DFT results

[DFT (r2SCAN)] VW2GeSi5 (I4mm), substitutional Ta impurity at the vanadium site, 1 out of 4: density of states within about 0.4 eV of the Fermi level = 0.229 states/eV per atom
[PBEsol+DMFT] RuCoCuAl (F-43m), (110) surface, film thickness 4.1 Å: theoretical band gap = 0.00 eV
[DFT (r2SCAN)] NaFeP (P4/nmm), (100) surface, 11.3 Å film (remark: doubtful): density of states within about 0.2 eV of the Fermi level = 0.348 states/eV per atom, spin polarisation near the Fermi level = 18.27 %, largest spin moment on one atom = 2.781 μB
[v2-sregTM] NaBa3Ta2O9 (P-3m1), neutral Ba-site vacancy (site 2 of 2), periodic cell with 45 atoms: density of states within about 0.4 eV of the Fermi level = 0.735 states/eV per atom
[hybrid DFT (HSE06)] Sr2AgBi (Fm-3m), (110) surface, 5.6 Å film: theoretical smallest direct gap = 0.680 eV
[vdW-DF-C09] Ba4Ag3Ga (Pmm2), neutral Ag vacancy (site 1 of 3), 32-atom cell: density of states within about 0.4 eV of the Fermi level = 0.786 states/eV per atom
[DFT (PBEsol)] Cu2SiS3, (010) film, about 11 Å thick (on the ordered crystal's own axes), with Se for the outermost S: electron affinity = 4.23 eV
[DFT (PBEsol)] Al2PAs (P-6m2), (11-20) surface, 7.3 Å film: work function = 5.54 eV
[r2SCAN+rVV10] HfIrRhNi (Pmmm), neutral Rh antisite on the Ni site, periodic cell with 32 atoms: density of states within about 0.4 eV of the Fermi level = 0.765 states/eV per atom
[DFT (r2SCAN)] Mn3Co (Pm-3m), substitutional Cu impurity at the Co site, 1 out of 8 (remark: doubtful): density of states within about 0.4 eV of the Fermi level = 0.609 states/eV per atom, spin polarisation near the Fermi level = -14.06 %, net spin moment of the cell = 3.058 μB, largest spin moment on one atom = 2.731 μB
[mTASK] ScCoPtGa (F-43m): density of states within about 0.2 eV of the Fermi level = 0.272 states/eV per atom, mean Fermi velocity = 6.472 10⁵ m/s, spin polarisation near the Fermi level = 37.28 %, largest spin moment on one atom = 1.620 μB
[hybrid DFT (HSE06)] BaBi2O6 (P-31m), (10-11) surface, film thickness 3.7 Å: theoretical smallest direct gap = 2.891 eV; vs observed: bulk BaBi2O6 (P-31m): optical gap 1.93 eV (diffuse reflectance)
[DFT (PBEsol)] Re3Fe3AlGa (Fmmm): density of states within about 0.4 eV of the Fermi level = 0.944 states/eV per atom, spin polarisation near the Fermi level = -13.84 %, largest spin moment on one atom = 2.202 μB
[DFT (r2SCAN)] Rh6SnSb (Fm-3m), substitutional As impurity at the Sn site, 1 out of 4: density of states within about 0.4 eV of the Fermi level = 0.827 states/eV per atom
[DFT (PBEsol)] V2Pd2C (R-3m), (10-11) surface, 9.8 Å film: theoretical band gap = 0.00 eV
[SevenNet-l3i5 (machine-learned potential)] Cs2RhF4Cl2 (I4/mmm), (100) surface, film thickness 13.8 Å: surface energy = 0.13 J/m²